Simulation summary

Crystal & Space group & System & Method & Cell volume per atom [A^3/atom] \\
\hline
Ti2Ni2SiGe & Pmc21 & 4 + 4 superlattice & r²SCAN+rVV10 & 13 \\
TaCu2Pd & Pmmn & - & r2SCAN & 14 \\
VZnAlGa & I-4m2 & 1 + 1 superlattice & PET-OMAD-S (machine-learned potential) & 14 \\
Zr$_{2}$TeSe & Pmc2$_{1}$ & 1 + 1 superlattice & r2SCAN & 23 \\